DFT results

Cu2Al (I41/amd), (001) surface, 22.2 Å film by r²SCAN -> WF 4.44 eV